{"compound": "Ca2HfIr3", "space_group": "P63/mmc", "method": "HSE06", "remark": "doubtful: it includes the strain energy of another functional's geometry", "formation energy per atom [eV per atom]": -0.63}